Formula & Space group & Functional & Result \\
\hline
C3H14F2N2O13S2U2 & P21 & r2SCAN+rVV10 & occupation n_5f per U atom 2.6; centroid of the occupied U 5f PDOS (E_VBM = 0) -1.61 eV; occupation n_2p per C atom 3.0; centroid of the occupied C 2p PDOS (E_VBM = 0) -3.77 eV; occupation n_2p per O atom 4.7; centroid of the occupied O 2p PDOS (E_VBM = 0) -2.45 eV \\
MgAgIn2 & I4/mmm & DFT (r2SCAN) & resistivity × MFP, worst axis 12.8 ×10⁻¹⁶ Ω m² \\
Ca2MgCu4 & #140 & DFT (r2SCAN) & resistivity × MFP, worst axis 24.5 ×10⁻¹⁶ Ω m² \\
NbPdPt & Cmcm & DFT (r2SCAN) & B0 237 GPa \\